Simulation summary

With LDA, we obtain for orthorhombic NbV2Mn3Al6 (space group No. 44) an energy of mixing from VMnAl2 and NbMnAl2 in the F-43m structure of 5.232 meV/atom.